DFT results

Y2Ni11Al6 in R-3m, no. 166 was studied in r2SCAN, where its magnetic moment per atom equals 0.00 μB/atom.